Simulation summary

According to ωB97X-D3(BJ), the bimolecular gas-phase exchange PtH3F3 + SiH4 → PtH4F2 + SiH3F (remark: a species has a lower, rearranged form) has a length of the reacting Pt–F bond in the first reactant of 1.92 Å, a Pt–F Mayer bond order in the first reactant (reacting bond) of 0.74 and a Hirshfeld partial charge on the Pt atom of the first reactant of 0.66 e. According to ωB97X-D3(BJ), the gas-phase ligand exchange PtH2F4 + BH3 → PtH3F3 + BH2F has a length of the reacting Pt–F bond in the first reactant of 2.10 Å, a Pt–F Mayer bond order in the first reactant (reacting bond) of 0.38, a Hirshfeld partial charge on the Pt atom of the first reactant of 0.69 e, a separation between the B and H atoms of the second reactant's reacting bond of 1.20 Å, a B-H Mayer BO (reacting bond, reactant 2) of 0.98 and a Hirshfeld charge on B in the second reactant of 0.18 e.